First-principles data

[Boltzmann equation in PET-MAD, on a structure that the potential relaxed and DFT didn't] GeNb2TeO10 (P1, No. 1), temperature: 300: orientationally averaged κ_ph at T = 300 K from the BTE with MLIP force constants = 9.55 W/(m·K), κ_L along the highest-κ_L direction (BTE, MLIP, 300 K) = 12.47 W/(m·K), MLIP-BTE phonon thermal conductivity at 300 K, minimised over all directions = 6.80 W/(m·K), ratio of κ_L along the most conductive direction to that along the least conductive at 300 K (Boltzmann transport, ML interatomic potential) = 1.83, isotropic average of κ_l at 300 K in the absence of isotopic disorder (MLFF-based Boltzmann transport calculation) = 9.61 W/(m·K), mean relative phonon linewidth at 300 K (BTE, machine-learning potential) = 1.40 %
[Boltzmann equation in PET-MAD, on a structure that the potential relaxed and DFT didn't] anatase-type tin dioxide, temperature: 300: orientationally averaged κ_ph at T = 300 K from the BTE with MLIP force constants = 23.12 W/(m·K), κ_L along the highest-κ_L direction (BTE, MLIP, 300 K) = 24.99 W/(m·K), MLIP-BTE phonon thermal conductivity at 300 K, minimised over all directions = 19.38 W/(m·K), ratio of κ_L along the most conductive direction to that along the least conductive at 300 K (Boltzmann transport, ML interatomic potential) = 1.29, isotropic average of κ_l at 300 K in the absence of isotopic disorder (MLFF-based Boltzmann transport calculation) = 23.75 W/(m·K), mean relative phonon linewidth at 300 K (BTE, machine-learning potential) = 1.04 % [measured: SnO2 (P42/mnm): thermal conductivity 30.4 W/(m K) (328 K)]